Calculated properties

Crystal	Symmetry	Method	B/G	P-wave velocity V_P [km/s]	Transverse elastic wave velocity v_t [km/s]	Average elastic wave velocity v_m [km/s]	θ_D [K]	Minimum lattice contribution to the thermal conductivity [W/(m·K)]
monoclinic C3H9N9O2	P2_1, #4	r²SCAN+rVV10	2.98	4.20	2.02	2.27	331	1.1